Computed values

Calculations on C in an interstitial site at the (110) twin boundary of MnP-structured NiSi (most favorable interstitial site, 1 solute per 0.68 nm² of boundary) with DFT-r2SCAN (remark: not checked against measurements) yield a segregation energy relative to an interstitial site in bulk NiSi (negative = favourable) of -0.75 eV.